* H interstitial in amorphous In-Hf-O (In:Hf = 5:1), EF = E_CBM, μ = ½E(H2): HISS (remark: a learned potential made the glass; the activation energy is too high, to judge by measurements on In-Ga-Zn oxides) standard deviation over samples of the lowest formation energy plus long-range migration barrier (charge +1) 0.08 eV
* oxygen vacancy in amorphous indium–gallium oxide (In:Ga atomic ratio 3:1), EF = E_CBM, μ = ½E(O2): HISS (remark: a learned potential made the glass; not checked against measurements) standard deviation over samples of the lowest formation energy plus long-range migration barrier (charge +2) 0.27 eV